Simulation summary

Crystal	System	Theory	net number of unpaired electrons at 0.2 Å	net number of unpaired electrons at 0.25 Å	net number of unpaired electrons at 0.3 Å	net number of unpaired electrons at 0.35 Å	net number of unpaired electrons at 0.4 Å	net number of unpaired electrons at 0.45 Å
an isolated pair of neutral Ca and Cu atoms	lowest electronic state found, spin-unrestricted	scalar-relativistic r2SCAN	5	1	1	1	1	1